Task: estimate the PBE+D3(BJ) result for NbGaTe4 [P2/m, #10].
Answer: density of electronic states g(E) within roughly 0.4 eV on either side of the Fermi level 0.518 states/eV per atom

Q: What does DFT-PBE give for CoRh [Fd-3m, #227]?
A: The density of electronic states g(E) within roughly 0.4 eV on either side of the Fermi level is 1.362 states/eV per atom, the spin polarization near the Fermi level is -35.23 %, the max. atomic spin moment m_s is 1.887 μB and the configurational energy (R-3m ordering taken as zero) is -4.809 meV/atom.